Simulation summary

compound; space group; method; theoretical onset above band gap [eV]; onset of direct absorption at 10 per μm [eV]; direct absorption at 589 nm [per μm]; efficiency of an ideal solar cell 0.5 μm thick by direct absorption [%]
barium iron fluoride Ba7Fe7F34; C2/m, No. 12; r2SCAN+U shifted to the HSE06 gap; 1.89; 5.49; 0.00; 0.3
cesium copper fluoride Cs2CuF8; C2/m, No. 12; r2SCAN shifted to the HSE06 gap; 0.06; 3.95; 0.29; 8.3
K2YbI4; I4/mmm; r2SCAN shifted to the HSE06 gap+SOC; 0.00; 6.75; 0.00; 11.4
chromium plutonium oxide CrPuO3; Pnma, No. 62; r2SCAN+U shifted to the HSE06 gap; 0.23; 3.13; 0.00; 7.6